Calculated properties

Task: estimate the r²SCAN+rVV10 result for S1 Te3 in P3₁21, no. 152 (temperature: 300).
Answer: lattice thermal conductivity in its best direction at 300 K by the Boltzmann equation in r2SCAN 1.63 W/(m K), mean lattice thermal conductivity with one isotope of each element at 300 K by the Boltzmann equation in r2SCAN 1.11 W/(m K), share of the heat-carrying phonons' scattering that is by four-phonon collisions at 300 K by the Boltzmann equation in r2SCAN 8.3 %, free path beyond which half of the heat is carried at 300 K by the Boltzmann equation in r2SCAN 17.6 nm, lattice thermal conductivity along a at 300 K by the Boltzmann equation in r2SCAN 0.84 W/(m K) and lattice thermal conductivity along b at 300 K by the Boltzmann equation in r2SCAN 0.84 W/(m K)

Q: What does r²SCAN give for Mg1 Sb4 Zn3 in P2₁, no. 4 (temperature: 300)?
A: The lattice thermal conductivity in its best direction at 300 K by the Boltzmann equation in r2SCAN is 1.66 W/(m K), the mean lattice thermal conductivity with one isotope of each element at 300 K by the Boltzmann equation in r2SCAN is 1.61 W/(m K), the share of the heat-carrying phonons' scattering that is by four-phonon collisions at 300 K by the Boltzmann equation in r2SCAN is 7.9 %, the free path beyond which half of the heat is carried at 300 K by the Boltzmann equation in r2SCAN is 61.7 nm, the lattice thermal conductivity along a at 300 K by the Boltzmann equation in r2SCAN is 1.54 W/(m K) and the lattice thermal conductivity along b at 300 K by the Boltzmann equation in r2SCAN is 1.66 W/(m K).